DFT results

Task: estimate the r²SCAN result for Zn-Zr co-doped wurtzite AlN with 4.17% Zn and 4.17% Zr on the cation sites (cell relaxed to zero stress, single Al₄₄Zn₂Zr₂N₄₈ SQS, lowest-energy polarization inversion path found with no imposed uniformity, 48 f.u.) (remark: not checked against measurements).
Answer: ferroelectric switching barrier 80.6 meV per formula unit

Task: estimate the r²SCAN result for polar orthorhombic ZrO₂ (space group 29) with a cation-site Ti fraction of 12.5% (one Zr₂₈Ti₄O₆₄ quasi-random supercell as a single-domain (111) film, equibiaxial strain of +2%, Voigt axes set with 1 on the long axis and 3 on the polarization vector counted from the fluorite structure) (remark: not checked against measurements; the polar phase is strongly distorted).
Answer: effective piezoelectric coefficient d33,f of a clamped film along the film normal -2.07 pm/V

Task: estimate the HSE06 ΔSCF on r2SCAN geometries result for an O atom (neighbours Ga at 1.84 Å (which has 4 O), In at 2.09 Å (5 O), In at 2.14 Å (6 O)) in In-Ga-Zn oxide (amorphous, 5:1:3 metal atomic ratio) (melt-quench model no. 2, without defects) (remark: not checked against measurements; a learned potential made the glass).
Answer: O 1s XPS binding energy shift vs. the mean over O atoms in the defect-free film 0.31 eV

Q: What does harmonic transition-state theory on r2SCAN+rVV10//rev-vdW-DF2 give for the decomposition of surface-bound Rh(CH₂CHCH₂)(CO)₂ to surface-bound Rh(CH₂CHCH)(CO)₂ and hydrogen adatom on Rh(211) (remark: the same calculation in rev-vdW-DF2 missed its lab check on barriers; the slab's lower magnetic state isn't used)?
A: The base-10 logarithm of the forward reaction rate constant in s⁻¹ at 200 °C is 9.4, the base-10 logarithm of the forward reaction rate constant in s⁻¹ at 300 °C is 10.0, the base-10 logarithm of the forward reaction rate constant in s⁻¹ at 400 °C is 10.4, the log10 of the site-normalized backward rate constant in s⁻¹ at unit coverages, 300 °C is 8.1 and the log10 of the reactive sticking probability at 300 °C is 0.0.

Q: What does ωB97M-V//r2SCAN+rVV10 give for the reaction Ru(cymene)(chd) → Ru(cymene)* + chd (Ru(cymene)(chd) = (1,3-cyclohexadiene)(p-cymene)ruthenium) on a-Al₂O₃ with a surface OH coverage of 7.2 per nm² (slab cell with a surface area of 1.11 nm²) (remark: r2SCAN+rVV10 missed its lab check on barriers; a lower path may exist; crowded by its periodic images; includes a surface proton's move; one patch of a glass that a learned potential made; the products lie above the transition state; the saddle may be that of another motion; the slab has a lower form)?
A: The Ea from the adsorbed state is 1.59 eV.

Q: What does transition-state theory on PBE0-D3(BJ) give for the gas-phase reaction SiMeCl3 + NH3 → SiCl3(NH2) + CH4 (remark: not checked against measurements; the barrier from the reactants' complex may be much higher)?
A: The log10 of the pseudo-first-order rate coefficient (s⁻¹) at 200 °C under 100 Pa of the co-reactant is -18.9, the log10 of the pseudo-first-order rate coefficient (s⁻¹) at 300 °C under 100 Pa of the co-reactant is -15.2 and the log10 of the pseudo-first-order rate coefficient (s⁻¹) at 400 °C under 100 Pa of the co-reactant is -12.5.

Q: What does HSE06-D3(BJ)//r2SCAN+rVV10 give for the reaction H* + H* → H2(g) (recombinative desorption) with one atom from each of two neighbouring top atoms that aren't dimerised (SiH-H and SiH-H) on H-covered Si(001)-2×1 (2.36 nm² cell) (remark: r2SCAN+rVV10 missed its lab check on barriers; a lower path may exist)?
A: The ΔE‡ is 2.65 eV and the activation energy of the reverse reaction starting from the adsorbed products is 2.48 eV.

Task: estimate the PBEsol ΔSCF on r2SCAN+rVV10 geometries result for an N atom (bonded to 2 H, and to 2 Ru of the surface) of intact adsorbed NH2 on Ru(0001), with a full layer of H in fcc hollows (coverage 0.99 per nm²) (remark: not checked against measurements; at best metastable, as a reacted form is lower; a bond of the surface opens).
Answer: N 1s BE shift from N with 3 bonded H neighbors in NH₃ vapor (WF of the adsorbate-free surface added) -2.20 eV

Q: What does transition-state theory on HSE06-D3(BJ)//r2SCAN+rVV10 give for the reaction HfCp2Me2 → HfC12H16* (in which its Hf-C bond parts; HfCp2Me2 = bis(cyclopentadienyl)dimethylhafnium) on amorphous MoO₃ with 4.1 × 10¹⁴ OH/cm² (model of Mo native oxide) (at a gas pressure of 10 Pa, in a 1.46 nm² simulation cell) (remark: r2SCAN+rVV10 missed its lab check on sticking probabilities; a spin crossing wasn't calculated; an upper limit; no saddle was found; one patch of a glass that a learned potential made)?
A: The log10 of the reaction probability at 250 °C is 0.0.

Q: What does r²SCAN give for substitutional Sc on the Ru sublattice at an anti-phase boundary on (110) in RuAl (Pm3̄m) (fault vector 1/2[11̄1], slid laterally off the ideal configuration)?
A: The distance between scandium and its closest atom, for Sc on the site nearest the fault plane is 2.662 Å, the Bader charge of Sc far from the fault is 1.42 e, the dNN(Sc) far from the fault is 2.763 Å and the relaxation volume far from the fault is 8.7 Å^3.

Q: What does ωB97M(2)//PBE0-D3(BJ) give for the gas-phase reaction SnH3(OiPr) → SnH2 + iPrOH (remark: not checked against measurements)?
A: The ΔH‡ (298 K), one step is 196.3 kJ/mol.

Q: What does PBEsol give for the polar Pca2₁ phase of ZrO₂ with 6.25 cat.% Ba and compensating vacancies on 3.12% of O sites (one Zr₃₀Ba₂O₆₂ quasi-random supercell as a single-domain (001) film, equibiaxial strain of -2%, Voigt axes set with 1 on the long axis and 3 on the polarization vector counted from the fluorite structure) (remark: not checked against measurements)?
A: The stiffness coefficient C11 is 376 GPa, the stiffness coefficient C22 is 303 GPa, the stiffness coefficient C33 is 335 GPa, the stiffness coefficient C23 is 117 GPa, the stiffness coefficient C13 is 121 GPa and the stiffness coefficient C12 is 162 GPa.

Task: estimate the HSE06 on r2SCAN geometries result for an O atom (bonded to 4 In; 3.12 Å from the defect) at an O vacancy holding one H (charge -1; as H on metal; the missing O was bonded to 2 In and 1 Ga; nearest metals In at 1.7 Å, In at 1.8 Å, In at 2.1 Å, In at 3.0 Å and In at 3.6 Å) in In-Ga-Zn oxide (amorphous, 4:1:1 metal atomic ratio) (remark: such values missed their lab check; a learned potential made the glass; it may ionize in a larger cell; metals trap two of the electrons, and in HSE06 such forms are almost never as stable as charge +1).
Answer: nuclear quadrupole coupling constant C_Q of ¹⁷O -3.12 MHz

Q: What does optB88-vdW//rev-vdW-DF2 give for cleavage of CH₂NH₂* into CH₂* and NH₂* on PtSi(011) terminated by Si (axis convention b < a < c) (remark: not checked against measurements)?
A: The reaction energy with each species adsorbed separately is -0.42 eV.

Task: estimate the PBEsol result for vacancy-compensated 12.5 cation% La-doped ZrO₂ in the polar Pca21 structure (3.12% of O sites vacant, layer-by-layer dopant filling of adjoining cation planes stacked along a) (no applied stress, Zr₂₈La₄O₆₂ model cell, single-domain crystal, axis convention: 1 the longest axis, 3 parallel to P on the fluorite-referenced branch) (remark: not checked against measurements; a more distorted form of the stress-free polar phase is lower).
Answer: 33 component of the piezoelectric stress tensor e -0.91 C/m², 31 component of the piezoelectric stress tensor e -0.27 C/m², 32 component of the piezoelectric stress tensor e -2.02 C/m², 15 component of the piezoelectric stress tensor e -0.04 C/m² and 24 component of the piezoelectric stress tensor e 0.42 C/m²

Q: What does RPBE give for an Co adatom on Co(0001)?
A: The adatom–Co bond length (shortest) at the lowest-barrier diffusion transition state is 2.23 Å, the elevation above the unadsorbed surface's outermost atom at the activated state of the easiest hop is 1.75 Å, the Bader charge at the transition state for the most favourable hop is 0.06 e and the abs(μ_spin) on the adatom (Hirshfeld, easiest-hop saddle) is 2.19 Bohr magnetons.

Q: What does HSE06 on r2SCAN geometries give for an O atom (bonded to 1 In, 1 Ga and 1 Zn; 3.26 Å from the defect) at interstitial H (charge -1; as H on metal; nearest metals Zn at 1.7 Å, Zn at 2.1 Å, Ga at 2.5 Å, In at 3.2 Å and Zn at 3.4 Å) in amorphous In-Ga-Zn oxide (In:Ga:Zn = 1:3:2) (remark: such values missed their lab check; a learned potential made the glass; usually not the lowest form at this charge)?
A: The nuclear quadrupole coupling constant C_Q of ¹⁷O is 6.02 MHz.

Q: What does PBEsol give for KIn₄ (I4/mmm) (crystal structure from r2SCAN)?
A: The G/A (ballistic) across (001) is 0.203 ×10¹⁵ S/m², the G/A (ballistic) across (100) is 0.407 ×10¹⁵ S/m², the G/A (ballistic) across (110) is 0.389 ×10¹⁵ S/m², the G/A (ballistic) across (101) is 0.390 ×10¹⁵ S/m² and the G/A (ballistic) across (111) is 0.378 ×10¹⁵ S/m².

Task: estimate the HSE06 + transition-state theory with r2SCAN prefactors result for interstitial H in amorphous InGaZnO4 of low density (5.53 g/cm³) (168-atom sample no. 4) (remark: a learned potential made the glass; the activation energy is too high, to judge by measurements; corrected for the glass's own relaxation).
Answer: log10 of the defect diffusion coefficient in cm²/s at 100 °C, with the Fermi level at the CBM and trapping at charge -1 -18.7, log10 of the defect diffusion coefficient in cm²/s at 200 °C, with the Fermi level at the CBM and trapping at charge -1 -15.1, log10 of the defect diffusion coefficient in cm²/s at 300 °C, with the Fermi level at the CBM and trapping at charge -1 -12.8 and log10 of the defect diffusion coefficient in cm²/s at 400 °C, with the Fermi level at the CBM and trapping at charge -1 -11.2

Task: estimate the PBE0-D3(BJ) result for the gas-phase reaction ZnCp2 → ZnCp + Cp (remark: not checked against measurements).
Answer: bond-breaking enthalpy at 298 K 241.8 kJ/mol and entropy of reaction, ΔS_rxn (T = 298 K, P = 1 bar) 165 J/(mol K)

Q: What does PBEsol give for polar orthorhombic (Pca21) HfO2 with La on 6.25% of the cation sites and compensating vacancies on 1.56% of the O sites ((001) film at +3% biaxial strain, one quasi-random Hf30La2O63 cell, single domain, axis 1 the long one and 3 along the polarization as counted from fluorite) (remark: not checked against measurements)?
A: The 33 component of the piezoelectric stress tensor e is -2.98 C/m², the 31 component of the piezoelectric stress tensor e is -5.36 C/m², the 32 component of the piezoelectric stress tensor e is -2.86 C/m², the 15 component of the piezoelectric stress tensor e is -1.02 C/m² and the 24 component of the piezoelectric stress tensor e is 0.11 C/m².

Task: estimate the r²SCAN result for an O atom (bonded to 1 In and 2 Zn; 3.61 Å from the defect) at interstitial H (charge +1; as a hydroxyl; nearest metals Ga at 2.4 Å, Zn at 2.5 Å, In at 2.5 Å, Zn at 2.7 Å and In at 2.7 Å) in In-Ga-Zn oxide (amorphous, 4:2:3 metal atomic ratio) (remark: such values missed their lab check; a learned potential made the glass).
Answer: nuclear quadrupole coupling constant C_Q of ¹⁷O 4.24 MHz and η (EFG) 0.64

Q: What does BEEF-vdW on rescaled rev-vdW-DF2 geometries give for one gallium atom incorporated in MnP-type RhSi at the rhodium lattice site 0.5 Å below the (011) surface terminated by silicon (lattice parameters b < a < c, Ga moves off the lattice site on relaxation) (remark: the same calculation in rev-vdW-DF2 missed its lab check on pure metals; reference state: a whole plane shifted sideways, so it may depend on the slab's size)?
A: The segregation energy relative to the equivalent site 3.3 Å below the surface (negative if this site is favored) is -0.71 eV.

Q: What does r²SCAN give for a random hcp Ru0.833Pt0.167 alloy?
A: The average Bader charge of Pt is -0.47 e and the average Bader charge of Ru is 0.09 e.